Calculated properties

Formula & Space group & experiment & Functional & Result \\
\hline
MgFeVO4 & P41 & - & r²SCAN+U & electron density-of-states effective mass 2.9 m₀; effective density of states at the conduction band edge at 300 K 1.2e+20 per cm³; CB1–CB2 separation within the CBM spin channel 0.12 eV; energy offset to the CBM of the other spin channel 1.57 eV; m$_{h}$* 4.3 m₀; effective hole mass for density of states calculations 3.9 m₀ \\
orthorhombic Cu$_{2}$GeSe$_{3}$ & Cmc2$_{1}$ & Cu2GeSe3 (Imm2): hole mass = 0.4 m_e & DFT (r2SCAN) & electron density-of-states effective mass 0.062 m₀; effective density of states at the conduction band edge at 300 K 3.9e+17 per cm³; energy separation to the next conduction band 0.55 eV; m$_{h}$* 1.2 m₀; effective hole mass for density of states calculations 1.8 m₀; hole effective density of states (Nv) at 300 K 5.8e+19 per cm³ \\
Tl2Cu(SeO4)2·6H2O & P21/c & - & DFT (r2SCAN) & electron density-of-states effective mass 15 m₀; effective density of states at the conduction band edge at 300 K 1.4e+21 per cm³; CB1–CB2 separation within the CBM spin channel 0.00 eV; energy offset to the CBM of the other spin channel 2.10 eV; effective hole mass for density of states calculations 14 m₀; hole effective density of states (Nv) at 300 K 1.3e+21 per cm³ \\
monoclinic TlSrF$_{5}$ & C2/c & - & DFT (r2SCAN) & electron density-of-states effective mass 0.60 m₀; effective density of states at the conduction band edge at 300 K 1.2e+19 per cm³; energy separation to the next conduction band 1.48 eV; m$_{h}$* 6.9 m₀; effective hole mass for density of states calculations 8.1 m₀; hole effective density of states (Nv) at 300 K 5.8e+20 per cm³ \\
cubic GaF$_{3}$ & Im-3 & - & DFT (r2SCAN) & electron density-of-states effective mass 0.50 m₀; effective density of states at the conduction band edge at 300 K 8.9e+18 per cm³; energy separation to the next conduction band 4.77 eV; m$_{h}$* 11 m₀; effective hole mass for density of states calculations 29 m₀; hole effective density of states (Nv) at 300 K 4e+21 per cm³ \\
tetragonal Mg$_{30}$CoVO$_{32}$ & P4/mmm & - & r²SCAN+U & electron density-of-states effective mass 7.5 m₀; effective density of states at the conduction band edge at 300 K 5.1e+20 per cm³; CB1–CB2 separation within the CBM spin channel 1.05 eV; energy offset to the CBM of the other spin channel 1.31 eV; m$_{h}$* 28 m₀; effective hole mass for density of states calculations 12 m₀ \\
monoclinic BaMg$_{3}$TiN$_{4}$ & Cm & - & DFT (r2SCAN) & electron density-of-states effective mass 4.0 m₀; effective density of states at the conduction band edge at 300 K 2e+20 per cm³; energy separation to the next conduction band 0.07 eV; m$_{h}$* 1.7 m₀; effective hole mass for density of states calculations 2.8 m₀; hole effective density of states (Nv) at 300 K 1.2e+20 per cm³ \\
AgCrF4 & P21/c & - & r²SCAN+U & electron density-of-states effective mass 2.7 m₀; effective density of states at the conduction band edge at 300 K 1.1e+20 per cm³; CB1–CB2 separation within the CBM spin channel 0.38 eV; energy offset to the CBM of the other spin channel 0.65 eV; m$_{h}$* 3.4 m₀; effective hole mass for density of states calculations 2.3 m₀ \\
rhombohedral NiAuF$_{6}$ & R-3 & - & r²SCAN+U & electron density-of-states effective mass 5.1 m₀; effective density of states at the conduction band edge at 300 K 2.9e+20 per cm³; CB1–CB2 separation within the CBM spin channel 0.32 eV; energy offset to the CBM of the other spin channel 0.03 eV; m$_{h}$* 4.9 m₀; effective hole mass for density of states calculations 4.1 m₀ \\
SrGaCmO4 & I4mm & - & DFT (r2SCAN) & electron density-of-states effective mass 1.0 m₀; effective density of states at the conduction band edge at 300 K 2.6e+19 per cm³; CB1–CB2 separation within the CBM spin channel 0.36 eV; m$_{h}$* 2.4 m₀; effective hole mass for density of states calculations 5.5 m₀; hole effective density of states (Nv) at 300 K 3.2e+20 per cm³ \\
tetragonal Sr$_{3}$CrO$_{5}$ & I4/mcm & - & r²SCAN+U & electron density-of-states effective mass 2.9 m₀; effective density of states at the conduction band edge at 300 K 1.2e+20 per cm³; CB1–CB2 separation within the CBM spin channel 0.62 eV; m$_{h}$* 25 m₀; effective hole mass for density of states calculations 26 m₀; hole effective density of states (Nv) at 300 K 3.3e+21 per cm³ \\
orthorhombic YSbTe & Pnma & - & r²SCAN+rVV10 & electron density-of-states effective mass 0.46 m₀; effective density of states at the conduction band edge at 300 K 7.8e+18 per cm³; energy separation to the next conduction band 0.51 eV; m$_{h}$* 0.35 m₀; effective hole mass for density of states calculations 0.80 m₀; hole effective density of states (Nv) at 300 K 1.8e+19 per cm³ \\
monoclinic Bi$_{4}$CoS$_{7}$ & C2/m & - & DFT (r2SCAN) & electron density-of-states effective mass 7.0 m₀; effective density of states at the conduction band edge at 300 K 4.7e+20 per cm³; CB1–CB2 separation within the CBM spin channel 0.23 eV; m$_{h}$* 0.96 m₀; effective hole mass for density of states calculations 1.5 m₀; hole effective density of states (Nv) at 300 K 4.5e+19 per cm³ \\
Sr2PaP3 & C2/m & - & r²SCAN+rVV10 & electron density-of-states effective mass 0.81 m₀; effective density of states at the conduction band edge at 300 K 1.8e+19 per cm³; energy separation to the next conduction band 0.22 eV; m$_{h}$* 2.4 m₀; effective hole mass for density of states calculations 7.0 m₀; hole effective density of states (Nv) at 300 K 4.7e+20 per cm³ \\
orthorhombic SiH$_{2}$ClF & Cmc2$_{1}$ & - & r²SCAN+rVV10 & electron density-of-states effective mass 1.1 m₀; effective density of states at the conduction band edge at 300 K 2.7e+19 per cm³; energy separation to the next conduction band 0.00 eV; m$_{h}$* 1.9 m₀; effective hole mass for density of states calculations 2.5 m₀; hole effective density of states (Nv) at 300 K 9.8e+19 per cm³ \\
rhombohedral Li$_{4}$Sc$_{3}$SbS$_{8}$ & R-3m & - & DFT (r2SCAN) & electron density-of-states effective mass 1.4 m₀; effective density of states at the conduction band edge at 300 K 4e+19 per cm³; energy separation to the next conduction band 0.00 eV; m$_{h}$* 0.71 m₀; effective hole mass for density of states calculations 2.8 m₀; hole effective density of states (Nv) at 300 K 1.2e+20 per cm³ \\
triclinic LiV(PO$_{4}$)F & P-1 & - & r²SCAN+U & electron density-of-states effective mass 18 m₀; effective density of states at the conduction band edge at 300 K 2e+21 per cm³; CB1–CB2 separation within the CBM spin channel 0.00 eV; effective hole mass for density of states calculations 25 m₀; hole effective density of states (Nv) at 300 K 3.1e+21 per cm³; E(VB) − E(VB−1) in the spin channel of the valence-band maximum 0.13 eV \\
rhombohedral K$_{4}$Ce$_{3}$ScS$_{8}$ & R-3m & - & r²SCAN+rVV10 & electron density-of-states effective mass 0.59 m₀; effective density of states at the conduction band edge at 300 K 1.1e+19 per cm³; CB1–CB2 separation within the CBM spin channel 0.11 eV; energy offset to the CBM of the other spin channel 0.04 eV; effective hole mass for density of states calculations 17 m₀; hole effective density of states (Nv) at 300 K 1.8e+21 per cm³ \\
orthorhombic CaMg$_{14}$CoO$_{16}$ & Pmmm & - & r²SCAN+U & electron density-of-states effective mass 20 m₀; effective density of states at the conduction band edge at 300 K 2.2e+21 per cm³; CB1–CB2 separation within the CBM spin channel 0.76 eV; m$_{h}$* 25 m₀; effective hole mass for density of states calculations 11 m₀; hole effective density of states (Nv) at 300 K 9.2e+20 per cm³ \\
monoclinic SrHfF$_{6}$ & P2$_{1}$/c & - & DFT (r2SCAN) & electron density-of-states effective mass 0.98 m₀; effective density of states at the conduction band edge at 300 K 2.4e+19 per cm³; energy separation to the next conduction band 0.06 eV; effective hole mass for density of states calculations 34 m₀; hole effective density of states (Nv) at 300 K 5e+21 per cm³; splitting of the top two valence bands 0.00 eV \\
GdCrTeO6 & P-31c & - & r²SCAN+U & electron density-of-states effective mass 1.3 m₀; effective density of states at the conduction band edge at 300 K 3.7e+19 per cm³; CB1–CB2 separation within the CBM spin channel 0.08 eV; m$_{h}$* 6.8 m₀; effective hole mass for density of states calculations 8.4 m₀; hole effective density of states (Nv) at 300 K 6.2e+20 per cm³ \\
orthorhombic C$_{3}$H$_{7}$NO$_{2}$ & P2$_{1}$2$_{1}$2$_{1}$ & - & r²SCAN+rVV10 & electron density-of-states effective mass 4.7 m₀; effective density of states at the conduction band edge at 300 K 2.5e+20 per cm³; energy separation to the next conduction band 0.00 eV; m$_{h}$* 22 m₀; effective hole mass for density of states calculations 25 m₀; hole effective density of states (Nv) at 300 K 3.1e+21 per cm³ \\
orthorhombic Ba$_{3}$As$_{2}$O & Pbam & - & r²SCAN+rVV10 & electron density-of-states effective mass 2.3 m₀; effective density of states at the conduction band edge at 300 K 9e+19 per cm³; energy separation to the next conduction band 0.00 eV; m$_{h}$* 0.55 m₀; effective hole mass for density of states calculations 0.69 m₀; hole effective density of states (Nv) at 300 K 1.4e+19 per cm³ \\
hexagonal K$_{3}$NaRe$_{2}$O$_{9}$ & P6$_{3}$/mmc & - & DFT (r2SCAN) & electron density-of-states effective mass 5.3 m₀; effective density of states at the conduction band edge at 300 K 3.1e+20 per cm³; energy separation to the next conduction band 0.00 eV; m$_{h}$* 5.4 m₀; effective hole mass for density of states calculations 5.8 m₀; hole effective density of states (Nv) at 300 K 3.5e+20 per cm³ \\
trigonal Rb$_{3}$CaHg$_{2}$F$_{9}$ & P-3m1 & - & DFT (r2SCAN) & electron density-of-states effective mass 0.55 m₀; effective density of states at the conduction band edge at 300 K 1e+19 per cm³; energy separation to the next conduction band 2.41 eV; m$_{h}$* 2.7 m₀; effective hole mass for density of states calculations 12 m₀; hole effective density of states (Nv) at 300 K 9.9e+20 per cm³ \\
trigonal KPtIO$_{6}$ & P312 & - & DFT (r2SCAN) & electron density-of-states effective mass 7.0 m₀; effective density of states at the conduction band edge at 300 K 4.6e+20 per cm³; energy separation to the next conduction band 0.54 eV; m$_{h}$* 12 m₀; effective hole mass for density of states calculations 24 m₀; hole effective density of states (Nv) at 300 K 3e+21 per cm³ \\
tetragonal LaGdO$_{2}$Te & I4mm & - & DFT (r2SCAN) & electron density-of-states effective mass 3.9 m₀; effective density of states at the conduction band edge at 300 K 1.9e+20 per cm³; CB1–CB2 separation within the CBM spin channel 0.26 eV; m$_{h}$* 0.60 m₀; effective hole mass for density of states calculations 3.2 m₀; hole effective density of states (Nv) at 300 K 1.4e+20 per cm³ \\
orthorhombic SiO$_{2}$ & Cmcm & - & DFT (r2SCAN) & electron density-of-states effective mass 0.64 m₀; effective density of states at the conduction band edge at 300 K 1.3e+19 per cm³; energy separation to the next conduction band 1.64 eV; m$_{h}$* 2.0 m₀; effective hole mass for density of states calculations 4.3 m₀; hole effective density of states (Nv) at 300 K 2.3e+20 per cm³ \\
monoclinic Ac$_{2}$GeF$_{8}$ & C2 & - & DFT (r2SCAN) & electron density-of-states effective mass 2.1 m₀; effective density of states at the conduction band edge at 300 K 7.8e+19 per cm³; energy separation to the next conduction band 1.59 eV; m$_{h}$* 5.3 m₀; effective hole mass for density of states calculations 13 m₀; hole effective density of states (Nv) at 300 K 1.2e+21 per cm³ \\
orthorhombic Rb$_{2}$O$_{2}$ & Cmce & - & DFT (r2SCAN) & electron density-of-states effective mass 2.0 m₀; effective density of states at the conduction band edge at 300 K 7.3e+19 per cm³; energy separation to the next conduction band 0.99 eV; m$_{h}$* 11 m₀; effective hole mass for density of states calculations 14 m₀; hole effective density of states (Nv) at 300 K 1.3e+21 per cm³ \\
rhombohedral Cs$_{2}$LiFe$_{3}$F$_{12}$ & R-3m & - & r²SCAN+U & electron density-of-states effective mass 9.0 m₀; effective density of states at the conduction band edge at 300 K 6.8e+20 per cm³; CB1–CB2 separation within the CBM spin channel 0.10 eV; energy offset to the CBM of the other spin channel 0.18 eV; m$_{h}$* 2.5 m₀; effective hole mass for density of states calculations 2.4 m₀ \\
Cs2RbBr3 & P-3m1 & - & r²SCAN+rVV10 & electron density-of-states effective mass 0.38 m₀; effective density of states at the conduction band edge at 300 K 5.9e+18 per cm³; energy separation to the next conduction band 1.26 eV; m$_{h}$* 4.0 m₀; effective hole mass for density of states calculations 9.5 m₀; hole effective density of states (Nv) at 300 K 7.4e+20 per cm³ \\